First-principles data

compound, space group, case, theory, result
ScCo2, P63/mmc, -, PBEsol, density of states within about 0.4 eV of the Fermi level 1.239 states/eV per atom; spin polarisation near the Fermi level -20.59 %; largest spin moment on one atom 0.618 μB
tetragonal TaVMn2Ir2Al2, P-4m2, "neutral vanadium on the manganese site, supercell of 32 atoms", HSE06, density of states within about 0.4 eV of the Fermi level 0.059 states/eV per atom; spin polarisation near the Fermi level -88.99 %; net spin moment of the cell 2 μB; largest spin moment on one atom 2.088 μB
monoclinic Hf3VSe6Te2, Pm, -, r2SCAN, density of states within about 0.4 eV of the Fermi level 0.324 states/eV per atom; spin polarisation near the Fermi level 52.93 %; largest spin moment on one atom 1.656 μB
B11 TiAu, P4/nmm, "magnesium substitutional on titanium, 1 of 16 replaced", PBEsol, density of states within about 0.4 eV of the Fermi level 0.681 states/eV per atom